Calculated properties

RuAl (Pm-3m), randomly placed Zn atoms on Ru sites, 11.8 per 100 lattice sites, or 24% of the Ru sites, atoms at rest, averaged over directions / PBEsol + Kubo-Greenwood / residual resistivity: 97.7 μΩ cm / residual resistivity per defect concentration: 8.3 μΩ cm per % of sites